Compound & Space group & Case & Functional & Remark & Result \\
\hline
monoclinic HfO$_2$ & P2$_1$/c & Rh$_\text{i}$, most stable configuration of each charge state & DD-r2SCAN & the supercell may bias an open shell's anisotropy; not checked against measurements & sensitivity of the defect formation energy to biaxial tensile strain in the (001) plane, charge state +2, electron chemical potential at the VBM -133 meV/%; dE_f/dε (uniaxial stress ∥ [100], tensile ε > 0, q = +2, E$_F$ = E$_{VBM}$) -18 meV/% \\
rutile GeO$_2$ & - & Pt$_\text{Ge}$, most stable configuration of each charge state & DD-r2SCAN & the supercell may bias an open shell's anisotropy; not checked against measurements & sensitivity of the defect formation energy to biaxial tensile strain in the (001) plane, charge state +1, electron chemical potential at the VBM -29 meV/%; dE_f/dε (uniaxial stress ∥ [100], tensile ε > 0, q = +1, E$_F$ = E$_{VBM}$) -8 meV/% \\